Calculated properties

Task: estimate the revPBE+D3(BJ) result for willemite-II Si3N4 (remark: doubtful: it includes the strain energy of another functional's geometry).
Answer: relative energy E_rel (reference: P63/m structure) 54.99 meV/atom